Computed values

## ZnMgSrF<sub>6</sub> (P-31c, #163), 300 K
DFT-r2SCAN results
lattice thermal conductivity (k<sub>L</sub>): 3.6 W m⁻¹ K⁻¹
isotopically pure κ<sub>ph</sub>: 3.6 W m⁻¹ K⁻¹
κ<sub>ph</sub> with boundary scattering for 100 nm grains: 2.8 W m⁻¹ K⁻¹
thermal diffusivity α (lattice only): 1.4 mm²/s
isochoric heat capacity per unit volume: 2.56 MJ/(m³ K)
heat-capacity-weighted anharmonic linewidth-to-frequency ratio in percent: 3.2

## chalcopyrite CuBS<sub>2</sub>, 300 K
DFT-r2SCAN results
lattice thermal conductivity (k<sub>L</sub>): 12 W m⁻¹ K⁻¹
isotopically pure κ<sub>ph</sub>: 12 W m⁻¹ K⁻¹
κ<sub>ph</sub> with boundary scattering for 100 nm grains: 4.5 W m⁻¹ K⁻¹
thermal diffusivity α (lattice only): 5.0 mm²/s
isochoric heat capacity per unit volume: 2.31 MJ/(m³ K)
heat-capacity-weighted anharmonic linewidth-to-frequency ratio in percent: 1.6

## A-site-ordered spinel Cr<sub>4</sub>FeLiO<sub>8</sub>, 600 K
r²SCAN+U results
lattice thermal conductivity (k<sub>L</sub>): 17 W m⁻¹ K⁻¹
isotopically pure κ<sub>ph</sub>: 17 W m⁻¹ K⁻¹
κ<sub>ph</sub> with boundary scattering for 100 nm grains: 9.4 W m⁻¹ K⁻¹
thermal diffusivity α (lattice only): 4.5 mm²/s
isochoric heat capacity per unit volume: 3.72 MJ/(m³ K)
heat-capacity-weighted anharmonic linewidth-to-frequency ratio in percent: 1.0

## CaCuSe<sub>2</sub>O<sub>6</sub> (C2/c, #15), 600 K
DFT-r2SCAN results
lattice thermal conductivity along the a axis: 1.3 W m⁻¹ K⁻¹
κ<sub>L</sub> along b: 2.5 W m⁻¹ K⁻¹
phonon thermal conductivity parallel to c: 1.8 W m⁻¹ K⁻¹

## verneite (Al<sub>2</sub>Ca<sub>3</sub>Na<sub>2</sub>F<sub>14</sub>), 300 K
DFT-r2SCAN results
lattice thermal conductivity (k<sub>L</sub>): 1.1 W m⁻¹ K⁻¹
isotopically pure κ<sub>ph</sub>: 1.1 W m⁻¹ K⁻¹
κ<sub>ph</sub> with boundary scattering for 100 nm grains: 1.1 W m⁻¹ K⁻¹
thermal diffusivity α (lattice only): 0.42 mm²/s
isochoric heat capacity per unit volume: 2.70 MJ/(m³ K)
heat-capacity-weighted anharmonic linewidth-to-frequency ratio in percent: 5.6

## TaMgLaSrO<sub>6</sub> (Pc, #7), 300 K
DFT-r2SCAN results
lattice thermal conductivity along the a axis: 3.7 W m⁻¹ K⁻¹
κ<sub>L</sub> along b: 3.1 W m⁻¹ K⁻¹
phonon thermal conductivity parallel to c: 3.6 W m⁻¹ K⁻¹

## Mo₂TeSeS₂ (#156), T/K = 300
r²SCAN+rVV10 results
remark: metallic, and in good metals electrons carry most of the heat; the lattice part leaves out scattering by electrons, so may be too high
lattice thermal conductivity along the a axis: 52 W m⁻¹ K⁻¹
κ<sub>L</sub> along b: 52 W m⁻¹ K⁻¹
phonon thermal conductivity parallel to c: 0.73 W m⁻¹ K⁻¹

## MgCaLiSiN<sub>3</sub> (C2/m, #12), 300 K
DFT-r2SCAN results
lattice thermal conductivity (k<sub>L</sub>): 5.6 W m⁻¹ K⁻¹
isotopically pure κ<sub>ph</sub>: 5.6 W m⁻¹ K⁻¹
κ<sub>ph</sub> with boundary scattering for 100 nm grains: 4.4 W m⁻¹ K⁻¹
thermal diffusivity α (lattice only): 2.2 mm²/s
isochoric heat capacity per unit volume: 2.51 MJ/(m³ K)
heat-capacity-weighted anharmonic linewidth-to-frequency ratio in percent: 2.4

## SmCsSiS<sub>4</sub> (P2<sub>1</sub>2<sub>1</sub>2<sub>1</sub>, #19), 300 K
r²SCAN+rVV10 results
lattice thermal conductivity along the a axis: 0.92 W m⁻¹ K⁻¹
κ<sub>L</sub> along b: 1.6 W m⁻¹ K⁻¹
phonon thermal conductivity parallel to c: 0.54 W m⁻¹ K⁻¹

## Zr<sub>7</sub>Ba<sub>2</sub>O<sub>16</sub> (R-3, #148), 600 K
DFT-r2SCAN results
lattice thermal conductivity along the a axis: 2.6 W m⁻¹ K⁻¹
κ<sub>L</sub> along b: 2.6 W m⁻¹ K⁻¹
phonon thermal conductivity parallel to c: 3.2 W m⁻¹ K⁻¹

## Y<sub>3</sub>NdS<sub>6</sub> (P2<sub>1</sub>/m, #11), 600 K
DFT-r2SCAN results
lattice thermal conductivity along the a axis: 1.3 W m⁻¹ K⁻¹
κ<sub>L</sub> along b: 2.3 W m⁻¹ K⁻¹
phonon thermal conductivity parallel to c: 1.7 W m⁻¹ K⁻¹

## SrCu<sub>2</sub>Te<sub>2</sub>O<sub>6</sub>Cl<sub>2</sub> (P2<sub>1</sub>, #4), 300 K
DFT-r2SCAN results
lattice thermal conductivity along the a axis: 1.5 W m⁻¹ K⁻¹
κ<sub>L</sub> along b: 1.4 W m⁻¹ K⁻¹
phonon thermal conductivity parallel to c: 1.6 W m⁻¹ K⁻¹